a Ge vacancy near the interface of HfO2 on Ge(001), 4.7 Å into the Ge from interface 1, the upper (001) face of Ge against HfO2, at a site bonded to 4 Ge by HSE06 (remark: one site in one model; one charge is only metastable; not converged with the cell's size; this method missed its lab check) → vertical (Franck–Condon) transition level from charge state -3 to -4, above EV of Ge 1.19 eV, E_relax after vertical transition (-3 → -4) 0.16 eV, vertical (Franck–Condon) transition level from charge state -4 to -3, above EV of Ge 0.89 eV, E_relax after vertical transition (-4 → -3) 0.14 eV, mass-weighted structural difference between the equilibrium geometries in charge states -3 and -4 2.9 amu^½ Å